First-principles data

Crystal; Space group; Case; Method; Remark; Result
cubic Ca4Po3S; Pm-3m, #221; -; r2SCAN; -; "density 5.278 g/cm^3; mean distance to the closest neighbouring atom 3.182 angstrom; length of lattice vector a 6.364 angstrom; mean distance between the calcium site and the 6 closest atoms 3.182 angstrom"
orthorhombic Ta2TiFe3Co3Si3; Imm2, #44; -; TM; doubtful: it includes the strain energy of another functional's geometry; formation energy referenced to the F-43m phases of TiFeCoSi and TaFeCoSi 2.597 meV per atom
tetragonal TaRhCoZn; I-4m2, #119; at p = 20 GPa; PBEsol; without LO-TO splitting; highest Γ-point phonon frequency 265 cm⁻¹
rhombohedral ordered CuS0.5Te0.5; R3m, #160; -; PBEsol; -; average volume per atom 20 Å³ per atom